Computed values

AlAs₄Ga₄P in R3m was studied in HSEsol, where its theoretical smallest direct gap equals 1.487 eV. Within PBEsol, NbNi₂ in Immm ((001) in-plane biaxial strain of +3.6%) is found to have a density of states within about 0.2 eV of the Fermi level of 0.747 states/eV per atom, a mean Fermi velocity of 3.710 10⁵ m/s, an energy relative to the unstrained cell of 35.31 meV/atom and a mean in-plane stress, positive in tension of 11.95 GPa. CdGeO₄Sn in Pmc2₁ was studied in PBEsol, where its bulk modulus equals 101 GPa. Within r²SCAN, LiZrNO in Pmmn is found to have a volume of 10.9 Å³ per atom. LaPb₂PdSi in I4mm (lattice fixed to that of LaPdGe₂Si) was studied in HSE06, where its density of states within about 0.2 eV of the Fermi level equals 0.215 states/eV per atom. Within PBEsol, F₂LiRb in Cmcm is found to have a static dielectric constant of 6.7. La₂NiSi in R3m was studied in SCAN+rVV10, where its volume equals 22.3 Å³ per atom. Within PBEsol, AgAuNi₃Sn in R3m is found to have a volume of 14.6 Å³ per atom.